DFT results

Within DFT-HSE06, the aluminum-zirconium pair (AlY–ZrY) in bixbyite yttrium sesquioxide (charge 0, spin 1/2, on the Y site with 6 O at a mean 2.28 Å and the Y site with 6 O at a mean 2.28 Å, about C1 symmetry, nucleus: Y with 6 O at 2.22 to 2.46 Å, 3.79 Å from the atom with the most spin) (remark: hardly checked against measurements for such a metal; the orbital term is left out, and may be large; the isotropic part lacks core polarization) is found to have a smallest-magnitude principal component of A(⁸⁹Y) of -39.5 MHz, a ⁸⁹Y hyperfine A-tensor eigenvalue of second-largest magnitude of -40.8 MHz and a ⁸⁹Y principal hyperfine coupling constant (largest in magnitude) of -52.9 MHz.